Computed values

We ran DFT-r2SCAN on a v<sub>O</sub><sup>0</sup> center (6-fold site) in Fe1 Na2 O4 Tl1 (space group P2/m) (32-atom supercell) and found that its net spin magnetization integrated over the cell is 0.000 μB and its maximum local spin moment is 3.984 μB. We ran r2SCAN+SOC on ordered Ta<sub>0.5</sub>Nb<sub>0.5</sub>W (space group Fm-3m) and found that its heat of formation is -0.06 eV per atom. When As substituting for Sn in Sr2SnO4 (space group P42/ncm) (1 in 4) is calculated with EV93 (remark: doubtful), the net spin magnetization integrated over the cell is 0.112 μB and the maximum local spin moment is 0.026 μB. When Bi1 In1 S2 Te1 (space group Pm) is calculated with r2SCAN+D3(BJ), the formation energy referenced to the R3m phases of BiInS<sub>3</sub> and BiInTe<sub>3</sub> is 46.10 meV atom⁻¹. When Sc3SeS2 (space group Immm) is calculated with DFT-PBEsol, the DOS near E<sub>F</sub> (about ±0.2 eV) is 0.527 states/eV per atom. We ran DFT-HSE06 on the (001) Al3 Ga2 Mg2 surface (space group C2/m) (13.3 Å thick) and found that its computed E<sub>g</sub> is 0.00 eV. We ran DFT-HSE06 on the (100) Ag4 Ge2 Sr1 surface (space group Cmmm) (6.6 Å thick) (remark: doubtful: it includes the strain energy of another functional's geometry) and found that its surface energy is 0.92 J m⁻². We ran DFT-PBEsol on the (010) Cr1 O4 W1 surface (space group Cmmm) (13.4 Å thick) (remark: not the ground state) and found that its vacuum work function is 4.88 eV.